Computed values

Sr2MnRuO6 (I4/mmm, no. 139)
functional: r2SCAN
E_f: -2.32 eV atom⁻¹

Tl2Hg2CdTe4 (Cc, no. 9)
functional: PBEsol
E_f: -0.20 eV atom⁻¹

IrVO4 (P21, no. 4)
functional: r2SCAN
E_f: -1.79 eV atom⁻¹

ZrIBr (R3m, no. 160)
functional: r²SCAN+rVV10
E_f: -1.24 eV atom⁻¹